a free-standing (110) film of 5 cation layers cut from polar orthorhombic (Pca21) HfO2, polar axis c, bare | r²SCAN+rVV10 (remark: not checked against measurements; the k-mesh can miss a band edge) | ionisation energy (face with the higher vacuum level): 5.46 eV | ionisation energy (face with the lower vacuum level): 5.36 eV | electron affinity (face with the higher vacuum level): 1.80 eV | electron affinity (face with the lower vacuum level): 1.71 eV | calculated band gap (counting any surface states): 3.66 eV
free-standing (010) slab of polar orthorhombic (Pca21) ZrO$_2$ with 6 cation layers, polar along c, peroxide formed by adding 1 O to each face of the 27 Å² cell | one-shot HSE06 on r²SCAN+rVV10 orbitals and geometries (remark: not checked against measurements; the k-mesh can miss a band edge) | ionisation energy (mean of both faces): 8.05 eV | electron affinity (mean of both faces): 2.93 eV | calculated band gap (counting any surface states): 5.12 eV
free-standing (001) slab of polar orthorhombic (Pca21) Hf$_{0.5}$Zr$_{0.5}$O$_2$ with 12 cation layers, polar direction c, Hf/Zr/Hf/Zr plane sequence, 1×2 slab cell, O²⁻ addition (positive face) and removal (negative face), 1 of each per 53 Å² cell | one-shot HSE06 on r²SCAN+rVV10 orbitals and geometries (remark: not checked against measurements; the k-mesh can miss a band edge) | ionisation energy (polarization's positive face): 8.19 eV | ionisation energy (polarization's negative face): 8.36 eV | electron affinity (polarization's positive face): 3.16 eV | electron affinity (polarization's negative face): 3.34 eV | calculated band gap (counting any surface states): 5.03 eV